Formula  Symmetry  Functional  Result
hexagonal Sc2VFe3  P63/mmc, #194  r2SCAN  imaginary part of the dielectric constant due to interband transitions at 0.5 eV 50; imaginary part of the dielectric constant due to interband transitions at 0.75 eV 48; imaginary part of the dielectric constant due to interband transitions at 1 eV 41; imaginary part of the dielectric constant due to interband transitions at 1.25 eV 32; imaginary part of the dielectric constant due to interband transitions at 1.5 eV 28; imaginary part of the dielectric constant due to interband transitions at 2 eV 21
orthorhombic Sr3Pt3Ga8  Immm, #71  r2SCAN  imaginary part of the dielectric constant due to interband transitions at 3 eV 16; imaginary part of the dielectric constant due to interband transitions at 5 eV 6.1
monoclinic Sr3Pd2P4  C2/m, #12  r2SCAN  imaginary part of the dielectric constant due to interband transitions at 3 eV 10; imaginary part of the dielectric constant due to interband transitions at 5 eV 5.6
tetragonal YNb2Ga2  I4/mmm, #139  r2SCAN  imaginary part of the dielectric constant due to interband transitions at 3 eV 21; imaginary part of the dielectric constant due to interband transitions at 5 eV 8.0
HfNiIr  Cmcm  r2SCAN  imaginary part of the dielectric constant due to interband transitions at 3 eV 19; imaginary part of the dielectric constant due to interband transitions at 5 eV 13
tetragonal Ta5Ir4Au  P4/mmm, #123  r2SCAN  imaginary part of the dielectric constant due to interband transitions at 3 eV 20; imaginary part of the dielectric constant due to interband transitions at 5 eV 13
rhombohedral Mg2PdAl3  R-3m, #166  r2SCAN  imaginary part of the dielectric constant due to interband transitions at 0.5 eV 50; imaginary part of the dielectric constant due to interband transitions at 0.75 eV 60; imaginary part of the dielectric constant due to interband transitions at 1 eV 66; imaginary part of the dielectric constant due to interband transitions at 1.25 eV 41; imaginary part of the dielectric constant due to interband transitions at 1.5 eV 30; imaginary part of the dielectric constant due to interband transitions at 2 eV 23
cubic ScAgAuAl  F-43m, #216  r2SCAN  imaginary part of the dielectric constant due to interband transitions at 0.5 eV 6.1; imaginary part of the dielectric constant due to interband transitions at 0.75 eV 18; imaginary part of the dielectric constant due to interband transitions at 1 eV 19; imaginary part of the dielectric constant due to interband transitions at 1.25 eV 35; imaginary part of the dielectric constant due to interband transitions at 1.5 eV 28; imaginary part of the dielectric constant due to interband transitions at 2 eV 18
SrZn2GaSi  Imm2  r2SCAN  imaginary part of the dielectric constant due to interband transitions at 3 eV 20; imaginary part of the dielectric constant due to interband transitions at 5 eV 6.2
orthorhombic Sr3Au11  Immm, #71  r2SCAN  imaginary part of the dielectric constant due to interband transitions at 0.5 eV 49; imaginary part of the dielectric constant due to interband transitions at 0.75 eV 59; imaginary part of the dielectric constant due to interband transitions at 1 eV 51; imaginary part of the dielectric constant due to interband transitions at 1.25 eV 33; imaginary part of the dielectric constant due to interband transitions at 1.5 eV 22; imaginary part of the dielectric constant due to interband transitions at 2 eV 8.8
hexagonal YbNi2H6  P6/mmm, #191  r2SCAN  imaginary part of the dielectric constant due to interband transitions at 3 eV 6.8; imaginary part of the dielectric constant due to interband transitions at 5 eV 4.6
monoclinic Ca3Cu2Ge4  C2/m, #12  r2SCAN  imaginary part of the dielectric constant due to interband transitions at 3 eV 16; imaginary part of the dielectric constant due to interband transitions at 5 eV 6.6